Calculated properties

When Ca6Co3RhO12 [#2] is calculated with r²SCAN+U, the bulk elastic modulus is 133 GPa.